First-principles data

Hf6C5O [C2/m], (131) surface / r²SCAN / surface energy 1.8 J m⁻²
N4TaZr4(310) slab [#87] / r²SCAN+rVV10 / surface energy 2.0 J m⁻²
GdHg3(21-30) slab [#194] / r²SCAN / surface energy 0.7 J m⁻²
UCl4F [I4/m], (310) surface / r²SCAN+rVV10 / surface energy 0.1 J m⁻²
Bi7CrNi8Y8(100) slab [#216] / r²SCAN / surface energy 1.1 J m⁻²
Ga2Ir3Y(11-21) slab [#191] / r²SCAN / surface energy 1.7 J m⁻²
AgMg2AlTe4 [I-42m], (001) surface / r²SCAN / surface energy 0.4 J m⁻²
Cu2Se3SnTeZn(011) slab [#1] / r²SCAN+rVV10 / surface energy 0.5 J m⁻²
hafnium zirconate(100) slab [#115] / r²SCAN / surface energy 1.5 J m⁻²
AcCaIn(11-20) slab [#194] / GGA-PBEsol / surface energy 0.8 J m⁻²
Ba3Ga2Zn3(010) slab [#63] / r²SCAN / surface energy 0.3 J m⁻²
Co2In5Zr4(10-1) slab [#10], spin polarization neglected / GGA-PBEsol / surface energy 1.2 J m⁻²
Nd5AgSe8 [I-4], (110) surface, another cut / r²SCAN+rVV10 / surface energy 0.7 J m⁻²
CuHg12Mg3S16(110) slab [#217] / r²SCAN+rVV10 / surface energy 0.5 J m⁻²
Al2GaMn(101) slab [#139] / r²SCAN / surface energy 1.2 J m⁻²
O6Sn2Ti(210) slab [#136] / r²SCAN (remark: may be polar) / surface energy 1.4 J m⁻²
C3NTi4(100) slab [#221] / r²SCAN / surface energy 1.7 J m⁻²
Cu3Zr4(110) slab [#139] / r²SCAN / surface energy 1.7 J m⁻²
CdMgSSe(010) slab [#29] / r²SCAN / surface energy 0.4 J m⁻²
Si4W3(112) slab [#139] / LDA / surface energy 2.9 J m⁻²
Bi3Ca10Pb3(0001) slab [#189] / r²SCAN+rVV10 / surface energy 0.6 J m⁻²
PdS32Ti15(11-23) slab [#160] / r²SCAN (remark: may be polar) / surface energy 0.7 J m⁻²
AuN12Ta11(11-20) slab [#155] / r²SCAN / surface energy 1.8 J m⁻²
MoO6V3(01-12) slab [#146] / r²SCAN / surface energy 1.4 J m⁻²